compound  space group  case  theory  remark  result
NH₃-induced splitting of the Si–N bond in a water-solvated silicon nitride cluster (Si(OH)₃-N(SiH₃)₂)  -  associative pathway, 3 additional explicit waters, etchant concentration 1 mol/L  r2SCAN-D4/SMD//B3LYP-D4  this method missed its lab check; the change with temperature is unreliable; ωB97M-V's Si-N barriers are far below those from measured etch rates  common logarithm of the transition-state theory (TST) rate per bond per second in 1 molar etchant at 80 °C -4.7
sixth transition state in the aqueous cleavage of the Si-N bond of Si(NH2)2F-NHSiH3 (a cluster model of silicon nitride) by acetic acid  -  3 further explicit waters, etchant at 1 mol/L, associative path; at this point: H transfer  ωB97M-V/SMD//B3LYP-D4  -  Wiberg bond order between the central Si and the leaving N 0.46; charge of the central Si in Knizia's intrinsic atomic orbital scheme 1.79 e; charge of the departing N atom in the intrinsic atomic orbital basis -0.93 e
hydrogen transfer from adsorbed hfac to the Cu(111) surface to form CF₃C(O)CC(CF₃)O* + H*  -  hfac: hexafluoroacetylacetonate  rev-vdW-DF2  not checked against measurements  ΔE of reaction with adsorbates at infinite separation 0.37 eV
reaction Rh(C2H4)2(acac)* → Rh(C2H4)2* + acac* on Rh(211) precovered with 11.2 B per nm²  -  1.78 nm² cell, acac: acetylacetonate  harmonic transition-state theory on r2SCAN+rVV10//rev-vdW-DF2  the same calculation in rev-vdW-DF2 missed its lab check on clean surfaces' barriers; DFT didn't follow the whole path; the slab's lower magnetic state isn't used; may be too fast, as any rise to the separated fragments isn't counted  log10 of the forward rate constant in s⁻¹ at 200 °C 6.8; log10 of the forward rate constant in s⁻¹ at 300 °C 8.0; log10 of the forward rate constant in s⁻¹ at 400 °C 8.8; log10 of the reactive uptake coefficient per gas-surface collision at T = 300 °C 0.0
Ti(CH3CH(CH3)O)4 adsorbed on Si-terminated C49-TiSi2(021) (axes a < c < b)  -  -  r2SCAN+rVV10//rev-vdW-DF2  the same calculation in rev-vdW-DF2 missed its lab check on binding energies  adsorption Gibbs free energy ΔG_ads(T, p) at T = 200 °C and p = 10 Pa, harmonic approximation -0.38 eV; adsorption Gibbs free energy ΔG_ads(T, p) at T = 300 °C and p = 10 Pa, harmonic approximation -0.03 eV; adsorption Gibbs free energy ΔG_ads(T, p) at T = 400 °C and p = 10 Pa, harmonic approximation 0.32 eV
atomic P adlayer on Si-terminated hexagonal MoSi₂(101̄1)  -  surface cell area 1.07 nm²  RPBE//rev-vdW-DF2  not checked against measurements; at best metastable in rev-vdW-DF2  adlayer formation energy per adsorbate at 16.9/nm², with gaseous PH₃ and H₂ as reference states 0.11 eV
gaseous Ir(O2CH)⁻  -  doublet, rearranged, anion of: (formato)iridium  B2GP-PLYP-D3(BJ)//ωB97X-D3(BJ)  a ground state's spin is unsure; spin-contaminated  electronic energy difference E(quartet) − E(doublet) -0.05 eV
α-cristobalite SiO₂(101) slab with single (Q3) silanols at a coverage of 4.9 nm⁻²  -  C atom (in a molecule with no bond to the surface; bonded to 3 H and C; one of 2 alike) of intact adsorbed acetylacetone (enol), 0.61 nm⁻² coverage  PBEsol ΔSCF on r2SCAN+rVV10 geometries  its lab check passed, but had no case like this  BE(C 1s) relative to E_vac of the surface prior to adsorption (single-line experimental calibration) 290.80 eV
H-terminated Si(001)-2×1 (except at the reaction site)  -  reaction GeH3Cl(g) → GeH3* + Cl* (dissociative adsorption) at the two atoms of one dimer (bare Si and bare Si), 2.36 nm² supercell  r2SCAN+rVV10  so low a frequency is only rough  lower bound for the imaginary frequency ν‡ at the saddle point 152 cm-1
Heusler LiAg₂In  -  r2SCAN-relaxed structure  r2SCAN + Boltzmann transport with a constant mean free path  this method missed its lab check  weak-field ordinary Hall coefficient at 295 K 0.642 ×10⁻¹⁰ m³/C
Hf₀.₅Zr₀.₅O₂ in the polar orthorhombic Pca2_1 structure with Al replacing 12.5% and Ce replacing 6.25% of the cations, charge-balanced by vacancies on 3.12% of the O sites  -  cell and ions relaxed to zero stress, single Hf₁₃Zr₁₃Al₄Ce₂O₆₂ SQS cell, single-domain state, 1 along the long axis, 3 along P measured from the fluorite phase  DFT (LDA)  not checked against measurements  elastic tensor component C44 68 GPa; elastic tensor component C55 60 GPa; elastic tensor component C66 92 GPa
gaseous BCl3(NCMe)  -  name: (acetonitrile)trichloroboron  ωB97X-D3(BJ)  -  q_Hirshfeld(B) 0.10 e; per-atom Cl Hirshfeld charge -0.16 e; Hirshfeld charge on the acetonitrile ligand 0.39 e
interstitial H near SiO₂-covered polar faces of GaN  -  2.2 Å into the GaN from interface 2, the N face, (000-1), of GaN against SiO2, bonded to 1 N at charge +1, bonded to 3 Ga at charge -1, Fermi level at the VBM of GaN, against H2 molecules  HISS  one site in one model; not checked against measurements  formation energy of the +1 charge state -1.87 eV; formation energy of the 0 charge state 3.05 eV; formation energy of the -1 charge state 5.10 eV
amorphous oxide with a metal composition of In:Ga:Zn = 3:2:1  -  In atom (with a share of the trapped electrons; neighbours O at 2.13, 2.16, 2.22 and 2.26 Å; nearest metal In at 2.80 Å; 2.09 Å from the defect) at an O vacancy holding one H (charge -1; as H on metal; the missing O was bonded to 2 In and 2 Ga; nearest metals Ga at 2.0 Å, In at 2.1 Å, In at 2.2 Å, Ga at 2.2 Å and In at 3.5 Å)  LAK on r2SCAN geometries  such values missed their lab check, which had only other elements; a learned potential made the glass; metals trap two of the electrons, and in HSE06 such forms are almost never as stable as charge +1  C_Q (e²qQ/h) of ¹¹⁵In -307 MHz; electric-field-gradient (EFG) asymmetry η 0.55
the gas-phase dissociative electron attachment e⁻ + ZrMeCl3 → ZrCl3 + CH3⁻  -  -  PBE0-D3(BJ)//ωB97X-D3(BJ)  not checked against measurements  thermochemical onset at 0 K 3.02 eV
gas-phase O₂CH elimination from Ni(O₂CH)⁺ leaving bare Ni⁺  -  -  ωB97M-V//ωB97X-D3(BJ)  not checked against measurements  fragmentation energy at 0 K 3.40 eV
the reaction Mo((CH3)3CN)2* → Mo(CH3C(CH2)(CH3)N)((CH3)3CN)* + H* on Mo(110)  -  -  RPBE//rev-vdW-DF2  a ligand is bound by another atom than usual  activation energy (Ea) relative to the adsorbed reactant state 0.79 eV
a-InGaZnO₄ (cooling rate 270 K/ps)  -  Zn atom (bonded to 4 O at 1.94 to 2.14 Å), quenched sample no. 3, free of defects  r2SCAN with semicore states  such values missed their lab check; a learned potential made the glass  ⁶⁷Zn quadrupole coupling constant (C_Q) 16.4 MHz
single Ru adatom on free-standing pristine monolayer 1H-MoS₂ under 2% biaxial tensile strain  -  TS for passing through the sheet  r2SCAN+rVV10  -  energy required to deform the sheet 6.15 eV
amorphous In-Ga oxide (In:Ga = 1:5)  -  O atom (neighbours Ga at 1.82 Å (which has 4 O), Ga at 1.88 Å (4 O), Ga at 2.04 Å (4 O); 2.3 Å from the defect) at an O vacancy (charge 0; the missing O was bonded to 3 Ga; nearest metals Ga at 1.5 Å, Ga at 1.6 Å, Ga at 2.2 Å, Ga at 3.5 Å and Ga at 3.9 Å)  HSE06 ΔSCF on r2SCAN geometries  not checked against measurements; a learned potential made the glass  core-electron binding energy shift ΔCEBE of O 1s from the O mean in the defect-free film 0.04 eV
SiHOCH₃* → CH₃O* + SiH* on Si-terminated NbSi₂(101̄2)  -  -  rev-vdW-DF2  -  breaking O-Si bond distance at the TS 2.27 Å; ν‡ (magnitude of the imaginary frequency, fixed slab) 100 cm-1; net Bader charge on the adsorbate in the activated complex -0.78 e; zero-point vibrational energy correction to the forward reaction barrier -0.02 eV
one Ne atom on free-standing monolayer 1H-WSe2 with two Se vacancies, one in each face and as close as they can be  -  -  HSE06-D3(BJ) on r2SCAN+rVV10 geometries  r2SCAN+rVV10 missed its lab check on the few such cases measured  Ead at the equilibrium physisorption distance (negative means bound) -0.054 eV
Cl on O's site in amorphous In-Ga oxide (In:Ga = 1:1)  -  at an O site originally bonded to Ga at 1.84 Å, Ga at 1.86 Å, In at 2.08 Å  DFT-HSE06  a learned potential made the glass; not checked against measurements; one site in one model; includes a lasting rearrangement of the glass  O vacancy filling energy relative to ½Cl₂ (q = 0 empty, q = +1 filled, EF at the CBM, negative if exothermic) -1.72 eV; O vacancy filling energy relative to ½Cl₂ (q = +2 empty, q = +1 filled, EF at the CBM, negative if exothermic) -0.94 eV
w-AlN with 2.08% P on the anion sublattice  -  Al₄₈PN₄₇ supercell, zero stress  DFT (LDA)  not checked against measurements  lattice parameter a 3.104 Å; lattice constant c 4.971 Å
wurtzite-structure ZnO with 16.7% of its cation sites occupied by Mg  -  (0001) film, -3% epitaxial strain, one Zn₄₀Mg₈O₄₈ SQS supercell  r2SCAN+rVV10  this method missed its lab check  basal-plane high-frequency permittivity ε∞,11, 3 ∥ c 3.94; ε∞ (E ∥ c) 4.13
Pb₂ZrTiO₆  R3m, No. 160  substitutional sulfur on the oxygen site, site 9b, coordination 1 Ti + 1 Zr, d_avg = 2.05 Å  r2SCAN with HSE06 band edges  an unsure finite-size correction; such peaks were too low in GaN  Eem (radiative e⁻ capture, initial charge +6) 1.90 eV
C  Fd3̄m, No. 227  substitutional zinc impurity, q = -2, n_def = 1 × 10²⁰ cm⁻³, no scattering by free carriers  HSE06 (partly with r2SCAN force constants) + T-matrix and Boltzmann transport  the same calculation in r2SCAN missed its lab check on dopants that give free carriers; from a small supercell, whose images affect the defect strongly  κL (300 K, boundary MFP 20 nm) 63.3 W m-1 K-1; κL (300 K, boundary MFP 100 nm) 169 W m-1 K-1; κL (300 K, boundary MFP 1000 nm) 319 W m-1 K-1
monolayer NbOBr₂ (NbOI₂ type)  -  in a form with no polar shift, on the polar form's lattice  HSE06 on r2SCAN+rVV10 geometries  not checked against measurements  total energy with respect to the polar structure 66.21 meV per 8-atom cell
β-Si₃N₄  -  complex formed by substitutional boron on the silicon site and substitutional carbon on the nitrogen site, charge state 0, at the N site with 3 Si neighbors at 1.73 Å  DFT-r2SCAN  such values missed their lab check  initial-state N 1s core-level binding energy shift relative to the pristine crystal for an atom 3.5 Å from the defect center -0.08 eV; initial-state N 1s core-level binding energy shift relative to the pristine crystal for an atom 3.7 Å from the defect center -0.01 eV; initial-state N 1s core-level binding energy shift relative to the pristine crystal for an atom 4.9 Å from the defect center 0.34 eV; initial-state N 1s core-level binding energy shift relative to the pristine crystal for an atom 5.1 Å from the defect center 0.35 eV
tetragonal ZrO₂:Sc,Nb (P42/nmc, 3.12% Sc and 3.12% Nb relative to all cations)  -  cell and ions relaxed to zero stress, single Zr₃₀ScNbO₆₄ SQS cell  DFT (LDA)  not checked against measurements  mean optical dielectric constant 5.62
Zn-substituted GaAs (F-43m, 1.56% Zn occupancy on the Ga site, 3.4×10²⁰ cm⁻³)  -  periodically repeated neutral dopants, lattice constants fixed at the undoped r2SCAN values  DFT-r2SCAN  the same calculation in HSE06 missed its lab check  spin-orbit-induced change in the Drude effective mass of the dopant-free host with the same number of holes in rigid bands 23 %
extra O atom at an interstitial site in a stack of monoclinic HfO₂(001) between TiN(111) electrodes  -  3.5 Å into the electrode, measured from interface 1, 6.3×10¹³/cm²  DFT-HSE06  one site in one model; the defect moves or rebonds away from this site; only metastable here  QTAIM atomic charge of O -1.49 e